We ran r2SCAN meta-GGA on CaLaAuIn (#216) (remark: without LO-TO splitting) and found that its top zone-centre optical mode is 163 cm⁻¹.
We ran GFN1-xTB (tight binding) on TiSe (titanium monoselenide) (#187) (lattice parameters set to TiS values) (remark: without LO-TO splitting) and found that its top zone-centre optical mode is 270 cm⁻¹.
We ran r2SCAN meta-GGA on ordered ZnSn0.5Si0.5O3 (#146) (remark: without LO-TO splitting) and found that its top zone-centre optical mode is 773 cm⁻¹.
When PbGe3Si (#44) (lattice parameters set to SnGe3Si values) is calculated with DFT (PBEsol) (remark: without LO-TO splitting), the top zone-centre optical mode is 443 cm⁻¹.